Calculated properties

α-aluminum(III) oxide, lead on the aluminum site (Pb_Al), charge 0, spin 1/2, about C3 symmetry, nucleus: Al with 6 O at 1.82 to 1.99 Å, 2.95 Å from the atom with the most spin, mean of 3 alike / HSE / ²⁷Al nuclear quadrupole coupling constant (NQCC): -3.04 MHz / asymmetry of the EFG tensor: 0.67 / net spin within the atom's Voronoi cell: -0.002 electrons / PAW-sphere s spin population of the atom: -0.001 electrons / p-projected spin magnetization within the atom's PAW sphere: -0.001 electrons
wurtzite aluminium nitride, germanium-titanium pair (Ge_Al–Ti_Al), charge +1, spin 1/2, about Cs symmetry, nucleus: Al with 4 N at 1.85 to 1.94 Å, 3.19 Å from the atom with the most spin, mean of 2 alike / HSE / ²⁷Al nuclear quadrupole coupling constant (NQCC): 5.80 MHz / asymmetry of the EFG tensor: 0.17 / net spin within the atom's Voronoi cell: 0.005 electrons / p-projected spin magnetization within the atom's PAW sphere: 0.001 electrons / d contribution to the site's PAW-sphere spin magnetisation: 0.001 electrons